First-principles data

- PtCuAl in Imm2, no. 44: PBEsol mass density 11.82 g/cc, ⟨d<sub>NN</sub>⟩ 2.609 Å, lattice parameter a 2.783 Å, b-axis lattice constant 3.538 Å, c-axis lattice parameter 8.152 Å, ⟨d<sub>NN</sub>⟩ (Pt site, 12-fold coordination) 2.673 Å
- TaC<sub>2</sub> in P6/mmm, no. 191: PBEsol mass density 12.71 g/cc, ⟨d<sub>NN</sub>⟩ 2.024 Å, lattice parameter a 3.190 Å, c-axis lattice parameter 3.037 Å, ⟨d<sub>NN</sub>⟩ (C site, 3-fold coordination) 1.842 Å
- Hf<sub>4</sub>Ni<sub>4</sub>SnGe<sub>3</sub> in P-43m, no. 215: PBEsol mass density 10.66 g/cc, ⟨d<sub>NN</sub>⟩ 2.518 Å, lattice parameter a 5.850 Å, mean interatomic distance between tin and its 4 nearest neighbouring atoms 2.578 Å, mean interatomic distance between germanium and its 4 nearest neighbouring atoms 2.518 Å
- Zr<sub>3</sub>NbC<sub>4</sub> in Pm-3m, no. 221: PBEsol mass density 7.023 g/cc, ⟨d<sub>NN</sub>⟩ 2.305 Å, lattice parameter a 4.611 Å, mean interatomic distance between zirconium and its 6 nearest neighbouring atoms 2.305 Å, mean interatomic distance between niobium and its 6 nearest neighbouring atoms 2.305 Å
- 2H-AlAuO<sub>2</sub> in P6<sub>3</sub>/mmc, no. 194: PBEsol mass density 9.576 g/cc, ⟨d<sub>NN</sub>⟩ 1.968 Å, lattice parameter a 2.898 Å, c-axis lattice parameter 12.21 Å, ⟨d<sub>NN</sub>⟩ (Al site, 6-fold coordination) 1.923 Å
- TaTiAl<sub>6</sub> in Cmmm, no. 65: PBEsol mass density 5.201 g/cc, ⟨d<sub>NN</sub>⟩ 2.696 Å, lattice parameter a 5.403 Å, b-axis lattice constant 8.547 Å, c-axis lattice parameter 5.402 Å, mean interatomic distance between titanium and its 12 nearest neighbouring atoms 2.809 Å
- rock-salt strontium telluride, -3% [001] uniaxial strain: PBEsol mass density 5.059 g/cc, ⟨d<sub>NN</sub>⟩ 3.208 Å, shortest Sr–X distance (X in the first shell) 3.208 Å, longest Sr–neighbour distance in the first coordination sphere 3.318 Å, mean lateral strain ε<sub>lat</sub> 0.327 % [experiment: unstrained SrTe (rock-salt, Fm-3m): density = 4.83 g/cm³]
- TaNb2 in Fd-3m: PBEsol mass density 11.22 g/cc, ⟨d<sub>NN</sub>⟩ 2.832 Å, lattice parameter a 7.573 Å, ⟨d<sub>NN</sub>⟩ (Nb site, 6-fold coordination) 2.678 Å